Q: What does r2SCAN meta-GGA give for Zn3CoSr in Pm-3m, No. 221?
A: The permittivity at 633 nm (ε1) is -2.7 and the permittivity at 633 nm (ε2) is 18.